DFT results

titanium aluminium carbide 312 (P63/mmc); RPBE; DOS within ~0.4 eV of EF: 0.318 states/eV per atom
TaSi5C6 (P3m1); DFT-PBE; DOS within ~0.4 eV of EF: 0.210 states/eV per atom
TiMn2 (P63/mmc), -1.5% uniaxial strain along [1-100]; rSCAN; DOS within ~0.4 eV of EF: 1.182 states/eV per atom
CrTaN2 (P4/mmm), opposite spins on successive (100) layers; TPSS; DOS within ~0.4 eV of EF: 0.520 states/eV per atom; maximum local spin moment: 2.322 Bohr magnetons